Calculations on Cs4Sn4Br5Cl7 [Pm] with DFT (PBEsol) (remark: doubtful: the cell and its end members may not have kept one structure) yield an excess enthalpy over a mechanical mixture of Pnma CsSnBr3 and Pnma CsSnCl3 of 5.644 meV per atom.
Calculations on Cs4Sn4BrCl11 [Pm] with PET-OMAD-S+D3(BJ) (machine-learned potential) (remark: doubtful: the cell and its end members may not have kept one structure) yield an excess enthalpy over a mechanical mixture of Pnma CsSnBr3 and Pnma CsSnCl3 of -0.794 meV per atom.